Computed values

Within r2SCAN meta-GGA, neutral H in an interstitial position in NiCu₆Zn (space group P4/mmm) (32 atoms/cell) is found to have a density of electronic states g(E) within roughly 0.4 eV on either side of the Fermi level of 0.328 states/eV per atom.
Si-site Bi (4-fold site) in Y₂Ni₄AlSi₃ (space group C222) (sublattice concentration 1/9) was studied in v2-sregTM, where its density of electronic states g(E) within roughly 0.4 eV on either side of the Fermi level equals 0.586 states/eV per atom.
Within r2SCAN+D3(BJ), Pd₅Zn₂Si (space group Pbam) is found to have a density of electronic states g(E) within roughly 0.4 eV on either side of the Fermi level of 0.266 states/eV per atom.
Within r2SCAN+SOC, HfSb (space group P2₁3) is found to have a density of electronic states g(E) within roughly 0.4 eV on either side of the Fermi level of 0.388 states/eV per atom.
Within HISS, Nb-site Li (7-fold site) in Nb₅Se₄ (space group I4/m) (sublattice concentration 1/15) is found to have a density of electronic states g(E) within roughly 0.4 eV on either side of the Fermi level of 0.318 states/eV per atom.
Bi substituting for Sn in Mg7Sn (space group I4/mmm) (1 in 9) was studied in HSEsol, where its density of electronic states g(E) within roughly 0.4 eV on either side of the Fermi level equals 0.339 states/eV per atom.
Within r2SCAN meta-GGA, vanadium-site Mo (site 3 of 3) in HfV₃In₂C₂ (space group P3m1) (sublattice concentration 1/12) is found to have a density of electronic states g(E) within roughly 0.4 eV on either side of the Fermi level of 0.618 states/eV per atom.
Hf substituting for Nb (site 1 of 3) in Nb3WSi2C6 (space group P3m1) (1 in 9) was studied in SOGGA (remark: doubtful: the average over energy may be far from the value at the Fermi level itself, and can even change the other way), where its density of electronic states g(E) within roughly 0.4 eV on either side of the Fermi level equals 0.431 states/eV per atom.